DFT results

We ran r2SCAN on Co$_{3}$Si [P6$_{3}$/mmc, no. 194] and found that its volume is 10.1 Å³/atom. When Pd$_{3}$Te$_{8}$ [R$\bar{3}$, no. 148] (+2.4% uniaxial strain along [0001], other dimensions held) is calculated with r2SCAN, the average nearest-neighbor distance ⟨d$_{NN}$⟩ is 2.697 Å, the distance from tellurium to the closest atom in its first coordination shell is 2.680 Å and the distance from tellurium to the furthest atom in its first coordination sphere is 3.240 Å. When molybdenum diphosphide [Cmc2$_{1}$, no. 36] is calculated with MACE-MPA-0 (machine-learned potential), the formation energy from the elements is -0.54 eV atom⁻¹. When Wadsley–Roth Nb$_{12}$WO$_{33}$ (+0.5% biaxial strain in the (100) plane) is calculated with HSE06, the computed minimum direct band gap is 3.634 eV, the E$_{strained}$ − E$_{unstrained}$ is 0.497 meV per atom and the half-trace of the in-plane stress tensor (compression negative) is 1.266 GPa.